Simulation summary

compound, symmetry, method, result
La2TbAg, #123, HSE, net moment 1.99 μB per atom
Ru4CoCu3Al8, #38, GGA-PBEsol, density of states within about 0.4 eV of the Fermi level 0.420 states/eV per atom